Calculated properties

SiCl<sub>3</sub>CH<sub>3</sub>(ads) → CH<sub>3</sub>(ads) + SiCl<sub>3</sub>(ads) on Ni(111) by harmonic transition-state theory on rev-vdW-DF2 (remark: this method missed its lab check on barriers; the path may rise further; only an estimate, as no saddle converged; further bonds break past the saddle) → base-10 logarithm of the forward reaction rate constant in s⁻¹ at 200 °C 8.3, base-10 logarithm of the forward reaction rate constant in s⁻¹ at 300 °C 8.9, base-10 logarithm of the forward reaction rate constant in s⁻¹ at 400 °C 9.3, common logarithm of the rate constant of the back reaction in s⁻¹ per site, at 300 °C and unit coverages 2.6, log10 of the reaction probability per gas-surface collision at 300 °C -3.2